{"compound": "BaCu2SnSe4", "space_group": "Ama2", "lab value": "band gap 1.8 eV", "method": "hybrid DFT (HSE06)", "calculated bandgap [eV]": 1.54}
{"compound": "Rh2Y3Si3", "space_group": "Cmcm, no. 63", "method": "r²SCAN+rVV10", "degree of current spin polarization (negative when minority-spin dominated) [%]": 0.0, "rms electron velocity at the Fermi level [10⁵ m/s]": 2.82, "ħω_p (minimum over directions) [eV]": 1.88, "ρλ product [10⁻¹⁶ Ω m²]": 28.1, "best-axis ρλ product [10⁻¹⁶ Ω m²]": 19.7, "ρλ along the worst axis [10⁻¹⁶ Ω m²]": 39.0}